DFT results

formula  case  functional  remark  O 1s XPS binding energy shift (initial-state approximation) referenced to the mean of all O sites in the defect-free film [eV]  O 1s BE shift (initial state only, same atom, defective minus pristine) [eV]
amorphous InGaZnO4 (cooled at 270 K/ps)  O atom (bonded to 1 In, 1 Ga and 1 Zn; 3.78 Å from the defect) at interstitial H (charge -1; as a hydroxyl; nearest metals Zn at 2.1 Å, Ga at 2.3 Å, Ga at 2.5 Å, In at 2.9 Å and In at 3.2 Å)  r2SCAN  not checked against measurements; a learned potential made the glass; metals trap two of the electrons, and in HSE06 such forms are almost never as stable as charge +1; includes a lasting rearrangement of the glass; without the cell's charged background, about 0.2 eV higher per unit of positive charge; with the core hole its sign may differ  0.03  -0.22
amorphous In-Ga-Zn-O (In:Ga:Zn = 2:1:1)  O atom (bonded to 3 In and 1 Ga; to 3 In without the defect; 2.67 Å from the defect) at interstitial H (charge -1; as H on metal; nearest metals In at 1.9 Å, In at 1.9 Å, In at 2.9 Å, Zn at 3.3 Å and Ga at 3.4 Å)  r2SCAN  not checked against measurements; a learned potential made the glass; usually not the lowest form at this charge; without the cell's charged background, about 0.2 eV higher per unit of positive charge; with the core hole its sign may differ  -0.64  -0.44
amorphous In-Ga-O with In:Ga = 1:2  O atom (bonded to 3 Ga; to 2 Ga without the defect; 3.29 Å from the defect) at an O vacancy (charge +2; the missing O was bonded to 2 In and 2 Ga; nearest metals In at 2.1 Å, Ga at 2.4 Å, Ga at 2.5 Å, In at 2.5 Å and Ga at 3.6 Å)  r2SCAN  not checked against measurements; a learned potential made the glass; without the cell's charged background, about 0.2 eV higher per unit of positive charge; with the core hole its sign may differ  -0.17  0.14
amorphous In-Ga-Zn-O (In:Ga:Zn = 4:2:3)  O atom (bonded to 1 In, 1 Ga and 1 Zn; 2.55 Å from the defect) at an O vacancy holding two H (charge +2; as one H on metal and a hydroxyl; the missing O was bonded to 3 In; nearest metals In at 2.0 Å, In at 2.2 Å, In at 2.2 Å, Ga at 3.0 Å and Zn at 3.1 Å)  r2SCAN  not checked against measurements; a learned potential made the glass; without the cell's charged background, about 0.2 eV higher per unit of positive charge; with the core hole its sign may differ  0.45  0.52